Al3InGa2As6 [P1] by PBE+D4 (remark: doubtful: it includes the strain energy of another functional's geometry) → In₂GaAs₃–Al₂GaAs₃ mixing energy (Cm endmembers as reference) 3.682 meV atom⁻¹
AlIn7Ga4As12 [P1] by PBE → In₂GaAs₃–Al₂GaAs₃ mixing energy (Cm endmembers as reference) 5.148 meV atom⁻¹